DFT-PBEsol predicts that the point defect Ga_B in zincblende boron nitride (uncharged) has a distance from Ga to N (the 4 nearest N) of 1.78 Å and a stretching force constant between Ga and N (the 4 nearest N) of 21.9 eV/Å².